DFT results

Sc2S3 (space group Fddd), (103) surface by r2SCAN meta-GGA → surface energy σ 0.56 J/m²
Hf$_2$AlC MAX phase (0001) surface by DFT (PBEsol) → surface energy σ 2.02 J/m²
Ag3AuTe2 (space group I4_132), (110) surface by r2SCAN meta-GGA (remark: may be polar) → surface energy σ 0.35 J/m²
Mg$_2$Si$_2$As$_3$P (210) surface (space group C2, monoclinic) by r2SCAN meta-GGA → surface energy σ 0.79 J/m²
Ba$_3$MgRe$_2$O$_9$ (10$\bar{1}$1) surface (space group P$\bar{3}$m1, trigonal) by r2SCAN meta-GGA (remark: may be polar) → surface energy σ 1.16 J/m²
CaBeO$_2$ (01$\bar{1}$1) surface (space group P3$_1$21, trigonal) by r2SCAN meta-GGA → surface energy σ 1.42 J/m²
Zr$_4$N (10$\bar{1}$) surface (space group P2/m, monoclinic) by r2SCAN meta-GGA → surface energy σ 1.98 J/m²
Nb2Ru6B (space group Fm-3m), (111) surface by r2SCAN meta-GGA → surface energy σ 2.85 J/m²
Mg2CdSeS2 (space group Cmc21), (110) surface by r2SCAN meta-GGA → surface energy σ 0.50 J/m²
Ag$_2$TcCl$_6$ (10$\bar{1}$4) surface (space group R$\bar{3}$, rhombohedral) by r2SCAN+rVV10 → surface energy σ 0.28 J/m²
CoBe$_2$ (021) surface (space group Cmcm, orthorhombic), spin-restricted by r2SCAN meta-GGA → surface energy σ 2.50 J/m²
Mg3ZnTe4 (space group I-42m), (110) surface by r2SCAN meta-GGA → surface energy σ 0.36 J/m²